Calculated properties

r2SCAN run on YAlO3 (Cm) finished: formation energy = -3.4 eV atom⁻¹; vs measured: YAlO3 (perovskite, Pnma): formation enthalpy -1813.4 kJ/mol (298 K)